Task: estimate the PBE result for CsCu₅S₃ in Pmma.
Answer: energy of formation -0.39 eV per atom

Q: What does r²SCAN give for Ru₂TlGe₂ in I4/mmm?
A: The net moment is 0.00 μB per atom.